According to r²SCAN ΔSCF on r²SCAN+rVV10 geometries, a surface Ir atom (bonded to 9 Ir, and to C of the adsorbate; 0.1 Å above the adsorbate-free surface's top heavy atom; one of 3 alike) beside intact adsorbed Ir(acac)3 on bare Ir(111) (coverage 0.63 per nm²) (remark: its lab check passed, but had no case like this) has a core-level Ir 4f7/2 binding energy (from the Fermi level, calibrated to one measured line) of 60.42 eV, a core-level Ir 4f7/2 binding-energy shift (relative to the substrate's own line) of -0.39 eV, an initial-state part of the Ir 4f7/2 shift (relative to the substrate's own line) of -0.52 eV and a final-state (screening) part of the Ir 4f7/2 shift (relative to the substrate's own line) of 0.13 eV.